r2SCAN shifted to the HSE06 gap gives Y2(CN2)3 (space group C2/m) a nb(589 nm) of 1.80, a refractive index at 589 nm in a direction 4° from the a axis of 1.85 and a RI at 589 nm (close to the ab-plane normal) of 2.64. r2SCAN shifted to the HSE06 gap predicts that YGeF7 (space group P21) has a refractive index at 589 nm in a direction 28° from the a axis of 1.45, a nb(589 nm) of 1.45 and a RI at 589 nm (40° from the c axis) of 1.47. r2SCAN shifted to the HSE06 gap predicts that KIn5S8 (space group C2/m) has a RI at 589 nm (48° from the c axis) of 2.65, a nb(589 nm) of 2.66 and a refractive index at 589 nm in a direction 35° from the a axis of 2.72. r2SCAN shifted to the HSE06 gap gives Ra3OsO7 (space group P4/mbm) a n(E ⊥ c) at 589 nm of 2.61 and a nc(589 nm) of 2.71.